First-principles data

formula; space group; theory; result
RbHS2O7; P21/c; r²SCAN; "elastic constant (C11) 23.3 GPa; elastic constant (C12) 9.2 GPa; elastic constant (C13) 10.2 GPa; elastic constant (C22) 23.3 GPa; elastic constant (C23) 10.6 GPa; elastic constant (C33) 19.7 GPa"
ordered LiMgRhIn₀.₅Ga₀.₅; P4̄m2, #115; r²SCAN; "width of hyperbolic range 0.00 eV; mean interband ε2 from 800 to 2500 nm 21"
V₃Cr₃Sn₂; R32, #155; r²SCAN; "electrons per atom (filled shells, V 3d) 3.9; band centre from the Fermi level (filled shells, V 3d) -1.70 eV; electrons per atom (filled shells, Cr 3d) 5.1; band centre from the Fermi level (filled shells, Cr 3d) -2.23 eV; electrons per atom (filled shells, Sn 5s) 1.3; band centre from the Fermi level (filled shells, Sn 5s) -8.71 eV"
Bi₂Te₂Se; P2₁/m, #11; r²SCAN shifted to the HSE06 gap+SOC; "refractive index at long wavelengths 5.55; electronic permittivity 30.8; refractive index at 589 nm 3.94; birefringence at long wavelengths 1.603; birefringence at 589 nm 1.409; onset of direct absorption at 1 per μm 0.54 eV"